DFT results

Compound; Symmetry; System; Functional; Result
B19 WIr; Pmma; +1.5% biaxial strain in the (100) plane; optB88-vdW; lowest zone-centre optic mode frequency (negative when imaginary) 92.30 cm⁻¹
RbHS (rubidium hydrosulfide); P21/m, monoclinic; -; PBEsol; mean atomic volume 25 Å³/atom
LiBSiS4; I-4, tetragonal; -; r2SCAN; average electron effective mass 0.48 m_e
RbScZnBr4Cl2; C2, monoclinic; -; HSE06; "mean Br–neighbor distance (2 nearest neighbors) 2.641 Å; mean Cl–neighbor distance (2 nearest neighbors) 2.500 Å"
Zr2PtAl3; Cmmm, orthorhombic; -; PET-OMat-S (machine-learned potential); "G_H 62.43 GPa; Young's modulus E in the Hill approximation 159.8 GPa; Hill-averaged Poisson ratio 0.280; polycrystalline P-wave velocity 5.341 km s⁻¹; transverse elastic wave velocity in the polycrystal 2.953 km s⁻¹; θ_D from elastic constants 375.7 K"
BaCo2Si2; I4/mmm, tetragonal; -; PBEsol; "elastic stiffness constant C33 80.84 GPa; elastic stiffness constant C44 62.32 GPa; Hill-averaged Poisson ratio 0.230; polycrystalline P-wave velocity 5.036 km s⁻¹; transverse elastic wave velocity in the polycrystal 2.984 km s⁻¹; θ_D from elastic constants 375.9 K"
Ti2Ag; I4/mmm, tetragonal; uniaxially strained by -1.5% along [001]; PBEsol+DMFT; "highest long-lived on-site d-electron moment in the paramagnetic (PM) phase 0.097 Bohr magnetons; largest instantaneous d-shell moment m_inst 1.679 Bohr magnetons; mass enhancement m*/m 1.168"
Li2SrS2; P-3m1, trigonal; -; GW (G0W0 from r2SCAN); theoretical bandgap 5.1 eV